DFT results

low-cristobalite SiO2(101) with 4.9 single silanol groups per square nanometre, reaction O-SiHCl2* + O3 → O-SiCl2(OOOH)* (oxidant's insertion; following O-H* + SiHCl3 → O-SiHCl2* + HCl; the grafted Si is bonded to one O of the surface), 1.63 nm² cell
functional: r2SCAN+rVV10
new Si-O bond length in the product: 1.67 Å
new H-O bond length in the product: 0.98 Å

V_O defect in amorphous In-W-Zn oxide, In/W/Zn = 3/1/2, 20 sampled sites that can trap electrons, Fermi level at the conduction band minimum
functional: HSE06 (relaxed in HSE06)
remark: a learned potential made the glass; not checked against measurements; single trapped electrons weren't searched, and may be lower in hybrids
fraction of sites with thermodynamically stable charge state 0: 75 %
fraction of sites with thermodynamically stable charge state +2: 25 %

sinoite (Si2N2O), carbon on the nitrogen site, net spin 0 μB at charge +1 and 1 μB at charge 0
functional: r2SCAN
remark: a lower electronic state was found; one charge would lose its carrier to a band; this method missed its lab check
(+/0) donor level above the valence band: -0.35 eV
(+/0) donor level below the conduction band: 5.98 eV

ZrHfO4 [Pc], lanthanum-titanium pair (La_Hf–Ti_Hf), polar orthorhombic phase, Hf and Zr in alternate (001) planes, charge 0, spin 1/2, about C1 symmetry, nucleus: O with 1 Ti at 1.86 Å, 1 Zr at 2.24 Å and 1 La at 2.60 Å, 2.23 Å from the atom with the most spin
functional: HSE06
remark: a lower, rearranged state exists
isotropic hyperfine interaction with the oxygen-17 nucleus: -48.8 MHz
anisotropic part b of the ¹⁷O hyperfine interaction (A∥ = a_iso + 2b): -56.6 MHz
nuclear quadrupole coupling constant of ¹⁷O: -5.15 MHz
electric field gradient asymmetry parameter: 0.70
net spin within the atom's Voronoi cell: 0.355 electrons
PAW-sphere s spin population of the atom: 0.008 electrons

V_Ge near the HfO2/Ge(001) interface, 7.5 Å into the Ge from interface 1, the upper (001) face of Ge against HfO2, at a site bonded to 4 Ge
functional: r2SCAN
remark: one site in one model; not converged with the cell's size; the same calculation in HSE06 missed its lab check
-1/-2 CTL with respect to the VBM of Ge: 0.05 eV

4H-SiC, carbon-vacancy pair (C_Si–V_Si), 4H polytype, charge -2, Cs symmetry, local vibrational mode: the 3rd highest of 4 found about its light atoms, mainly a stretch of C-C, in a phonon gap
functional: r2SCAN
remark: its lab check passed, but had no case like this; the ground state's spin is unsure; further local modes may be missing
harmonic isotopic shift Δν relative to ¹²C on ¹³C labeling of the defect's C atom: -3.4 1/cm
¹²C→¹³C isotope shift of the harmonic frequency for one C atom 1.69 Å from the defect's C: -12.8 1/cm

non-polar orthorhombic (Pbcn) HfO2 with Si on 3.12% of the cation sites and Ce on 3.12% of the cation sites, stress-free, one quasi-random Hf30SiCeO64 cell
functional: LDA
remark: not checked against measurements
pseudocubic short-axis length: 4.895 Å
length of the middle pseudocubic axis: 5.121 Å
longest cell edge in the pseudocubic setting: 5.589 Å

dissociation of adsorbed CHC into adsorbed C2 and H on O-precovered Ru(10-15) (8.9 O atoms per nm²), 1.35 nm² cell
functional: harmonic transition-state theory on optB88-vdW//rev-vdW-DF2
remark: the same calculation in rev-vdW-DF2 missed its lab check on clean surfaces' barriers; the layer rearranges into a higher form than its reference, and a lower one may exist; the search may have missed a lower arrangement of the layer
log10 of the rate constant of the forward reaction in s⁻¹ at 200 °C: 4.2
log10 of the rate constant of the forward reaction in s⁻¹ at 300 °C: 5.8
log10 of the rate constant of the forward reaction in s⁻¹ at 400 °C: 6.9
log10 of the reverse rate coefficient in s⁻¹ per surface site at 300 °C, for unit coverages of the reacting species: 11.9